compound & space group & case & theory & result \\
\hline
STeZn$_2$ & P$\bar{4}$m2 & +0.8% uniaxial strain along [001] & DD-PBE0 & theoretical smallest direct gap 1.765 eV \\
Mg2Cd2HgTe5 & Imm2 & +1.6% biaxial strain in the (100) plane, other dimensions held & DFT-PBEsol & theoretical band gap 0.83 eV \\
Ga$_2$GeTe & I$\bar{4}$2d & - & DFT-PBEsol & shear modulus (Hill average) 30.21 GPa; Young's modulus (Hill average) 75.81 GPa; elastic constant C11 79.06 GPa; elastic constant C12 38.28 GPa; elastic constant C13 36.94 GPa; elastic constant C33 81.40 GPa \\
Y2SeH4 & R-3m & - & HSEsol & mean electron effective mass 0.49 m_e \\
CdCu$_2$Se$_2$SiTe$_2$ & Fmm2 & - & PET-OMAD-S (machine-learned potential) & lowest optical phonon at the zone centre (negative if imaginary) 39.47 cm⁻¹; mean lattice thermal conductivity at 300 K 3.087 W/(m K); mean lattice thermal conductivity at 300 K with a single isotope of each element 3.129 W/(m K) \\
As$_2$BaSrZn & Cmc2$_1$ & - & PET-OMat-S (machine-learned potential) & formation energy -0.96 eV/atom \\
C$_3$Si$_2$Ta & I$\bar{4}$m2 & - & MS-B86bl & volume 11.7 Å³/atom \\
Pb$_2$S$_3$SeZn$_2$ & R$\bar{3}$m & - & DFT-PBEsol & volume 20.9 Å³/atom \\
Pt$_4$S$_7$Te & R3m & - & DFT (LDA) & shear modulus (Hill average) 26.13 GPa; Young's modulus (Hill average) 68.22 GPa; elastic constant C11 91.55 GPa; elastic constant C12 37.72 GPa; elastic constant C13 39.63 GPa \\
ZnAl2Se4 & I-42m & -1% biaxial strain in the (110) plane & DFT-HSE06 & lowest optical phonon at the zone centre (negative if imaginary) 90.72 cm⁻¹ \\
RbAsTe2 & R3m & - & LAK & hole mass (harmonic mean over directions) 0.945 m_e \\
InVO4 & I41/a & - & HISS & lowest optical phonon at the zone centre (negative if imaginary) 117.0 cm⁻¹ \\
B$_2$ReV & Amm2 & - & PBEsol+DMFT & largest lasting moment of a d shell in the paramagnet 0.150 μB; largest instantaneous moment of a d shell 1.765 μB; mass enhancement of the quasiparticles 1.133 \\
Eu$_4$OSb$_2$ & I4/mmm & - & DFT-PBEsol & volume 26.9 Å³/atom \\
Ba$_2$In$_2$P$_4$Sr & C2/m & - & DFT-r2SCAN & hole mass (harmonic mean over directions) 0.736 m_e; highest zone-centre vibration of the computed cell 314.0 cm⁻¹ \\
CdN$_2$Si & I$\bar{4}$2d & -1.5% biaxial strain in the (001) plane & PBEsol on HSE06 bands+SOC & electron mobility at 300 K (mean over directions) 250.1 cm²/(V s); electron mobility at 300 K (in the strained plane, on average) 269.2 cm²/(V s); electron mobility at 300 K (normal to the strained plane) 211.8 cm²/(V s); hole mobility at 300 K (mean over directions) 40.86 cm²/(V s); hole mobility at 300 K (in the strained plane, on average) 45.03 cm²/(V s); hole mobility at 300 K (normal to the strained plane) 32.52 cm²/(V s) \\